When Fe2CoAl (Immm) is calculated with r²SCAN, the shear modulus is 93.9 GPa, the Young's modulus is 235 GPa, the Poisson ratio is 0.25, the density is 6.92 g/cm³, the hydrostatic bulk modulus is 157 GPa and the universal anisotropy index is 1.5.

We ran r2SCAN+rVV10 on TiP2H8Br6 (P-3m1) and found that its hole mass (in the ab plane) is 3.5 m_e and its hole mass (along c) is 6.1 m_e.